Simulation summary

compound & symmetry & case & functional & remark & result \\
\hline
Tl$_{5}$AgO$_{2}$S & #123 & - & DFT-PBEsol & - & ΔE$_{f}$ -0.21 eV/atom \\
InAl2Sb3 & Pm & neutral In vacancy (site 1 of 2), 24-atom cell & DFT (LDA) & - & computed largest spacing between adjacent energy levels near the Fermi level 0.435 eV; computed energy of the lowest unoccupied state relative to the highest occupied state 0.000 eV \\
Pb$_{8}$SSe$_{6}$Te & #65 & neutral $\mathrm{V_{Pb}}$ (next to 1 S and 5 Se), calculated in a cell of 32 atoms & DFT-HSE06 & - & computed largest spacing between adjacent energy levels near the Fermi level 0.966 eV; computed energy of the lowest unoccupied state relative to the highest occupied state 0.000 eV \\
LaYPt$_{2}$(1 1 0) surface & #38 & 10.2 Å thick film & PET-OMat-S (machine-learned potential) & - & surface formation energy 0.79 J/m^2 \\
BaCu & R-3m & (11-20) surface, 6.6 Å film & DFT-r2SCAN & - & density of electronic states g(E) within roughly 0.2 eV on either side of the Fermi level 0.714 states/eV per atom \\
Pd$_{2}$InSb & #187 & $\mathrm{Bi_{Sb}}$, 1/8 substitution & TPSS & doubtful: it includes the strain energy of another functional's geometry & substitutional energy 0.36 eV \\
BaCa$_{2}$MgSn$_{2}$O$_{8}$ & #147 & - & DFT-r2SCAN & - & ΔE$_{f}$ -2.51 eV/atom \\
ZrCuAl$_{2}$ & #123 & neutral $\mathrm{Zr_{Cu}}$, supercell size: 32 atoms, reference: pure elements & DFT-PBEsol & - & formation energy E$_{f}$ 0.77 eV \\
Y2HfO5 & Cmcm & (001) surface, 5.4 Å film & MACE-MPA-0 (machine-learned potential) & - & surface formation energy 1.39 J/m^2 \\
La$_{5}$Ag$_{4}$Al & #123 & - & DFT-HSE06 & - & density of electronic states g(E) within roughly 0.2 eV on either side of the Fermi level 0.640 states/eV per atom \\
SrYF$_{5}$ & #15 & $\mathrm{Ti_{Y}}$, 1/4 substitution & PET-OMat-S (machine-learned potential) & - & substitutional energy 3.90 eV \\
Zn$_{4}$Ge$_{4}$SiAs$_{7}$ & #1 & intermediate defect pair & PET-MAD-S 1.6 (machine-learned potential) & - & E(pair) − E(isolated defects) 0.087 eV \\
AuCoS2 & P2/c & - & HSEsol & - & computed smallest direct gap 0.730 eV \\
RbScTl$_{2}$Cl$_{6}$ & #146 & $\mathrm{Co_{Tl}}$ (site 1 of 2), 1/6 substitution & DFT-PBEsol & - & substitutional energy 2.96 eV \\
InMnI$_{3}$ & #12 & - & DFT-PBEsol & not the ground state & lowest optical phonon frequency at Γ (imaginary shown as negative) 22.88 cm^-1 \\
Co$_{3}$B$_{2}$O$_{6}$ kotoite & - & $\mathrm{Fe_{Co}}$ (site 1 of 2), 1/12 substitution & r2SCAN+rVV10 & not the ground state & net spin magnetic moment per cell 37 μ_B; maximum spin magnetic moment on a single atom 3.558 μ_B \\
MgZrRhZn & #216 & - & DFT-r2SCAN & - & density of electronic states g(E) within roughly 0.2 eV on either side of the Fermi level 0.636 states/eV per atom; average band velocity magnitude at E$_{F}$ 4.484 10⁵ m/s \\
MgCu$_{2}$SnTe$_{4}$ & #111 & $\mathrm{I_{Te}}$, 1/16 substitution & v2-sregTM & doubtful: the average over energy may be far from the value at the Fermi level itself, and can even change the other way & density of electronic states g(E) within roughly 0.4 eV on either side of the Fermi level 0.165 states/eV per atom \\
NbMnFeAl & F-43m & (110) surface, 8.3 Å film & DFT (LDA) & - & work function φ 4.82 eV \\
Pb$_{8}$Sn$_{2}$S$_{8}$TeSe & #38 & - & WC & doubtful: it includes the strain energy of another functional's geometry & mixing energy relative to Pb$_{4}$SnS$_{4}$Se and Pb$_{4}$SnS$_{4}$Te in the I4mm structure 8.052 meV per atom \\
Ca$_{2}$IrB & #160 & $\mathrm{C_{B}}$, 1/13 substitution & r2SCAN+SOC & - & density of electronic states g(E) within roughly 0.4 eV on either side of the Fermi level 0.566 states/eV per atom \\
Zr$_{6}$AuSn & #200 & $\mathrm{In_{Sn}}$, 1/4 substitution & AM05 & doubtful: it includes the strain energy of another functional's geometry & substitutional energy 0.63 eV \\
CaRhN(1 1 0) surface & #123 & 12.6 Å thick film & DFT-HSE06 & doubtful: it includes the strain energy of another functional's geometry & surface formation energy 0.77 J/m^2 \\
SnGe$_{2}$ & #119 & - & r2SCAN+SOC & - & density of electronic states g(E) within roughly 0.4 eV on either side of the Fermi level 0.048 states/eV per atom \\
SbAsO$_{3}$ & #14 & nanosheet, 1L nanosheet & rVV10 & - & electron affinity (EA) 2.26 eV \\
Sc$_{4}$In$_{2}$AlN$_{7}$ & #12 & neutral $\mathrm{Sc_{In}}$, supercell size: 42 atoms, reference: pure elements & DFT (LDA) & doubtful: it includes the strain energy of another functional's geometry & formation energy E$_{f}$ -4.60 eV \\
FeRu$_{3}$Co$_{2}$Ni$_{2}$ & #42 & - & BEEF-vdW & doubtful: it includes the strain energy of another functional's geometry & mixing energy relative to Ru$_{2}$CoNi and Fe$_{2}$CoNi in the Pmmm structure 16.59 meV per atom \\
Y$_{6}$Bi$_{3}$TeSe$_{2}$(0 1 0) surface & #12 & 12.8 Å thick film & r2SCAN+SOC & - & density of electronic states g(E) within roughly 0.2 eV on either side of the Fermi level 0.507 states/eV per atom \\
Mo2V2S3Se5 & Pm & Bi substituting for V (site 2 of 2), 1 in 4 & r2SCAN+D3(BJ) & - & lattice parameter a 5.876 Å; lattice parameter b 3.301 Å; c 12.62 Å; mean distance between the dopant and its 6 nearest neighbours 2.725 Å; volume change per atom 6.773 % \\
Ti$_{3}$VC$_{2}$N$_{2}$(0 1 0) surface & #12 & 4.5 Å thick film & DFT-r2SCAN & - & surface formation energy 3.22 J/m^2 \\
InGeTe$_{3}$ & #148 & nanosheet, 2L & rVV10 & - & electron affinity (EA) 4.91 eV \\
CrV$_{2}$S$_{4}$ & #2 & $\mathrm{I_{S}}$ (5-fold site), 1/16 substitution & PBEsol+DMFT & - & maximum long-time d-shell magnetic moment in the paramagnetic phase 2.795 μ_B; largest instantaneous d-shell magnetic moment 3.161 μ_B \\